Simulation summary

## LuCu4Al8 in I4/mmm, No. 139
r2SCAN meta-GGA results
shortest Cu–Al bond length: 2.53 angstrom
distance between nearest copper atoms: 2.53 angstrom
distance between nearest aluminum atoms: 2.66 angstrom
shortest Lu–Al bond length: 3.03 angstrom

## Ba2Pd2Pt in Immm, No. 71
r2SCAN meta-GGA results
shortest Pd–Pt bond length: 2.78 angstrom
shortest Ba–Pd bond length: 3.18 angstrom

## InGa2Sn2 in P4/mbm, No. 127
r2SCAN meta-GGA results
shortest Ga–Sn bond length: 2.98 angstrom
shortest In–Sn bond length: 3.22 angstrom

## Ce4ZrO10 in R-3m, No. 166
r2SCAN meta-GGA results
shortest Zr–O bond length: 2.14 angstrom
shortest Ce–O bond length: 2.32 angstrom

## La2VIr4Si3 in P-4m2, No. 115
r2SCAN meta-GGA results
shortest Ir–Si bond length: 2.44 angstrom
shortest V–Ir bond length: 2.48 angstrom
shortest La–Ir bond length: 3.18 angstrom

## RbPbVO5 in C2/c, No. 15
r2SCAN meta-GGA results
shortest V–O bond length: 1.71 angstrom
shortest Pb–O bond length: 2.05 angstrom
shortest Rb–O bond length: 2.66 angstrom

## Ce2H4S in R-3m, No. 166
r2SCAN meta-GGA results
shortest Ce–H bond length: 2.29 angstrom
shortest H–S bond length: 2.96 angstrom

## FePd7 in Fm-3m
r2SCAN meta-GGA results
shortest Fe–Pd bond length: 2.75 angstrom
distance between nearest palladium atoms: 2.75 angstrom